Calculated properties

With AM05, we obtain for La8Ge5Te in I-4 a density of states within about 0.4 eV of the Fermi level of 0.723 states/eV per atom.

Calculations on Ga substituting for Ni in Ti2Pt2NiCuAl2 in P-4m2 (1 in 4) with DFT-HSE06 yield a density of states within about 0.4 eV of the Fermi level of 0.345 states/eV per atom.

Calculations on neutral antisite arsenic on the cobalt sublattice (As_{Co}) (12-fold site) in CrCo5As in P4/mmm (28-atom simulation cell) with DFT-PBEsol yield a density of states within about 0.4 eV of the Fermi level of 0.988 states/eV per atom, a net spin moment of the cell of 0.028 μB and a largest spin moment on one atom of 0.346 μB.

With rMS-RPBEl, we obtain for neutral boron in an interstitial position (B_{i}) in CaPd2Zn2 in I4/mmm (30-atom simulation cell) a density of states within about 0.4 eV of the Fermi level of 0.355 states/eV per atom.

Calculations on La2Ru3Ni in R-3m with optB88-vdW yield a density of states within about 0.4 eV of the Fermi level of 0.953 states/eV per atom.

With LDA+U+SOC, we obtain for a neutral neodymium vacancy (V_{Nd}) in hexagonal NdH3O3 (28-atom simulation cell) a density of states within about 0.4 eV of the Fermi level of 0.394 states/eV per atom, a net spin moment of the cell of 5.705 μB, a largest spin moment on one atom of 2.712 μB and a largest orbital moment on one atom, in size of 2.451 μB.

Calculations on neutral oxygen in an interstitial position (O_{i}) in AlB2-type hafnium diboride (24-atom simulation cell) with DFT-r2SCAN yield a density of states within about 0.4 eV of the Fermi level of 0.141 states/eV per atom.

With DFT-PBEsol, we obtain for a carbon atom occupying a boron lattice site (C_{B}) in CrB-type nickel monoboride (25% C-doped) a density of states within about 0.4 eV of the Fermi level of 0.428 states/eV per atom.